Calculated properties

the gas-phase protolysis BBr3 + HCl → BBr2Cl + HBr
functional: transition-state theory with Eckart tunneling on r2SCAN-D4//ωB97X-D3(BJ)
remark: the same calculation in ωB97M-V missed its lab check on rates
log10 of the rate constant in cm³ molecule⁻¹ s⁻¹ (100 °C, high-pressure limit): -22.5
log10 of the rate constant in cm³ molecule⁻¹ s⁻¹ (200 °C, high-pressure limit): -20.5
log10 of the rate constant in cm³ molecule⁻¹ s⁻¹ (300 °C, high-pressure limit): -19.1
log10 of the rate constant in cm³ molecule⁻¹ s⁻¹ (400 °C, high-pressure limit): -18.1

pristine MgO(100) after adsorption of 11.4 HBr/nm², cell area 1.41 nm²
functional: r2SCAN+rVV10
remark: a rebuilt layer, which a real surface needn't reach
mean Bader charge (added Br bonded to 2 Mg): -0.82 e
mean Br-Mg bond length (added Br bonded to 2 Mg): 2.610 Å

gas-phase reaction e + MnH(CO)5 → Mn(CO)5 + H⁺ + 2e
functional: PBE0-D3(BJ)//ωB97X-D3(BJ)
remark: not checked against measurements
thermochemical threshold energy at 0 K: 16.30 eV

one Ag adatom on free-standing monolayer 1H-MoS2 with a pore made by emptying the three S columns around one ring
functional: RPBE on r2SCAN+rVV10 geometries
remark: the same calculation in r2SCAN+rVV10 missed its lab check
binding energy (at its deepest site, against the free atom, positive if bound): 2.41 eV
energy relative to the free atom (at the transition state for passing through): 0.58 eV
energy relative to an adatom on the pristine sheet (at its deepest site): -2.25 eV
energy relative to an adatom on the pristine sheet (at the transition state for passing through): 0.74 eV